{"compound": "ordered Ta₀.₂₅Nb₀.₇₅As₀.₅P₀.₅", "space_group": "Pmm2", "system": "-1.2% biaxial strain in the (001) plane", "method": "r²SCAN", "calculated E_g [eV]": 0.00}
{"compound": "CaH2O2", "system": "sheet, +3% biaxial strain in its plane", "method": "PW91", "remark": "without LO-TO splitting", "highest Γ-point phonon frequency [1/cm]": 3864}
{"compound": "SbSCl", "space_group": "Pnma", "method": "SevenNet-0+D3(BJ) (machine-learned potential)", "cell volume per atom [Å³ per atom]": 24.0}
{"compound": "Hf₃MoN₂", "space_group": "Cc", "system": "on the lattice of Hf3ZrN2", "method": "GGA-PBE", "density of states within about 0.4 eV of the Fermi energy [states/eV per atom]": 0.510}
{"compound": "ordered Hf₀.₅Ti₀.₅O₂", "space_group": "P4̄m2", "method": "GW (G0W0 from LDA)", "calculated smallest direct gap [eV]": 3.989}
{"compound": "Zr₃WRu₂Si₃", "space_group": "Amm2", "system": "+1.5% biaxial strain in the (100) plane", "method": "GGA-PBEsol", "distance from ruthenium to the furthest atom in its first coordination sphere [Å]": 3.032, "relative change in the (100) interplanar spacing [%]": -1.650}
{"compound": "SnPbGe2", "space_group": "Pmm2", "system": "-1.6% biaxial strain in the (100) plane", "method": "GGA-PBEsol", "remark": "without LO-TO splitting", "highest Γ-point phonon frequency [1/cm]": 219}
{"compound": "copper dichloride (CuCl₂)", "space_group": "P4/mmm", "method": "GFN1-xTB (tight binding)", "elastic stiffness constant C44 [GPa]": -2.91}
{"compound": "Cs₃La₃Si₂I₄", "space_group": "Cc", "method": "HSE06@PBE", "calculated E_g [eV]": 1.06}
{"compound": "SnPb₃Se₂Te₂", "space_group": "Pm", "method": "HSE06@PBE", "remark": "doubtful: the step to a band edge, which was taken from another method's bands, may not hold here", "calculated smallest direct gap [eV]": 0.704}
{"compound": "Sn3GeO4", "space_group": "Cm", "system": "at 3 GPa", "method": "B3LYP", "calculated E_g [eV]": 2.48}
{"compound": "B1 barium monoselenide", "system": "at 1 GPa", "experimental value": "BaSe (NaCl type, Fm-3m) at ambient pressure: smallest direct gap 3.66 eV (single crystal, 2 K, direct gap at X point)", "method": "HSE06@PBE", "calculated smallest direct gap [eV]": 2.881}
{"compound": "Zn₃SeTe₂", "space_group": "I4̄m2", "system": "+2.4% uniaxial strain along [001]", "method": "Stillinger-Weber (force field)", "cell volume per atom [Å³ per atom]": 26.7}
{"compound": "In₂NSb", "space_group": "P4̄m2", "method": "DFT-LDA", "cell volume per atom [Å³ per atom]": 23.2}
{"compound": "Ta3VO8", "space_group": "P2/m", "system": "+2% biaxial strain in the (001) plane", "method": "r²SCAN", "remark": "doubtful: the cell isn't fully relaxed", "cell volume per atom [Å³ per atom]": 11.8}
{"compound": "MoW2Se9", "space_group": "Cmmm", "method": "PET-MAD-S 1.6 (machine-learned potential)", "remark": "without LO-TO splitting", "highest Γ-point phonon frequency [1/cm]": 268}